First-principles data

Within N12, tetragonal Ba4SbTe2Cl (space group I4/mmm) (remark: doubtful) is found to have a mean electron mass of 0.40 electron masses.
orthorhombic strontium carbonate (space group Ama2) was studied in LDA, where its mean electron mass equals 0.84 electron masses.
monoclinic ordered InTe0.125S0.25Se0.625 (space group Pm) was studied in r2SCAN+D3(BJ), where its mean electron mass equals 0.13 electron masses.
A sheet of SnO (space group Pca21) (1 layer) was studied in rev-vdW-DF2, where its mean electron mass equals 0.76 electron masses.
Within HSE06, orthorhombic ordered Sn0.75Si0.25O2 (space group Immm) is found to have a mean electron mass of 0.26 electron masses.
Within r2SCAN, monoclinic ordered Mg0.5Cd0.5I2 (space group P2/m) is found to have a mean electron mass of 0.42 electron masses.
Within r2SCAN+D3(BJ)-ATM, orthorhombic ordered Cs0.5Rb0.5AuO (space group Immm) is found to have a mean electron mass of 0.34 electron masses.
orthorhombic ordered Al0.75In0.25O (space group Amm2) was studied in r2SCAN, where its mean electron mass equals 0.94 electron masses.
Mg2SeTe (space group P4/mmm) was studied in PBEsol, where its mean electron mass equals 0.24 electron masses.
Within PBEsol, tetragonal In2AlPSb2 (space group I-4m2) (remark: doubtful: the gap is so narrow that the bands may be inverted) is found to have a mean electron mass of 0.03 electron masses.
triclinic PtTeSeS3 (space group P-1) was studied in r2SCAN (remark: doubtful: the gap is so narrow that the bands may be inverted), where its mean electron mass equals 0.36 electron masses.
Cu2HfSe3 (space group P21/m) was studied in LDA, where its mean electron mass equals 0.41 electron masses.
A 2D sheet of monoclinic ordered GaTe0.5S0.5 (space group C2/m) (2L) was studied in GLLB-SC (remark: doubtful: the result may have an error that comes from the set-up or the analysis), where its mean electron mass equals 0.23 electron masses.
cubic Cs2KRhCl6 (space group Fm-3m) was studied in r2SCAN, where its mean electron mass equals 0.97 electron masses.
orthorhombic CsBeF3 (space group P212121) was studied in PBEsol, where its mean electron mass equals 0.52 electron masses.
monoclinic magnesium metagermanate (space group P21/m) was studied in rev-vdW-DF2, where its mean electron mass equals 0.37 electron masses.
Within HSE06+D3, a sheet of TeO3 (space group C2/m) (1 layer) is found to have a mean electron mass of 0.46 electron masses.
Within sX-LDA, BaSrBiAt (space group R3m) is found to have a mean electron mass of 0.15 electron masses.
Within r2SCAN, orthorhombic ordered La2TiN2Te0.5S1.5 (space group Amm2) (remark: doubtful) is found to have a mean electron mass of 0.33 electron masses.
Within HSE06, tetragonal ordered Ba0.25Ca0.75Se (space group P4/mmm) is found to have a mean electron mass of 0.40 electron masses.
Within HISS, a 2D sheet of monoclinic ordered MoSe0.5Te1.5 (space group Cm) (3L) is found to have a mean electron mass of 0.59 electron masses.
monoclinic Ca2LaInSe3S (space group Pm) was studied in HSE06, where its mean electron mass equals 0.50 electron masses.
rhombohedral RbYTlInI6 (space group R3) was studied in LDA (remark: doubtful), where its mean electron mass equals 1.51 electron masses.
Within r2SCAN+rVV10, Mg3BeTe4 (space group P-43m) (remark: doubtful) is found to have a mean electron mass of 0.33 electron masses.